DFT results

Meep, on r2SCAN with the gap of HSE06 predicts that TiOsIrAl (space group F$\bar{4}$3m, cubic) has a WGP extinction ratio at λ = 365 nm of 52.2 dB and a wire-grid pass-axis transmission (365 nm) of 52 %.
Meep, on r2SCAN with the gap of HSE06 predicts that Hf$_{2}$Pt$_{2}$InSb (space group I$\bar{4}$2d, tetragonal) has a WGP extinction ratio at λ = 365 nm of 48.4 dB and a wire-grid pass-axis transmission (365 nm) of 60 %.
Meep, on r2SCAN+rVV10 gives ZrSiSe (space group P4/nmm, tetragonal) a WGP extinction ratio at λ = 365 nm of 37.3 dB and a wire-grid pass-axis transmission (365 nm) of 63 %.
Meep, on r2SCAN predicts that TiWC2 (space group R-3m) has a WGP extinction ratio at λ = 365 nm of 43.1 dB and a wire-grid pass-axis transmission (365 nm) of 62 %.